Calculations on Ni2ZrSc [Fm-3m, cubic] with LDA+SOC yield a D(E) averaged from about 0.2 eV below to about 0.2 eV above E_F of 0.906 states/eV per atom and an avg. Fermi velocity v_F of 3.697 10⁵ m/s. With GGA-PBEsol, we obtain for a (100) film of CoSe2 (about 9 Å thick, with S for the outermost Se) a D(E) averaged from about 0.2 eV below to about 0.2 eV above E_F of 0.749 states/eV per atom.